Formula, Symmetry, Case, Method, Mean radial shift ⟨Δr⟩ of the defect's first neighbours (negative if inward) [angstrom], Maximum host-atom displacement [angstrom]
tetragonal ordered Ge₀.₆₂₅Si₀.₃₇₅, "P4̄m2, No. 115", "neutral Si-on-Ge antisite (site 1 of 3), cell size N_atoms = 32", r2SCAN, -0.036, 0.037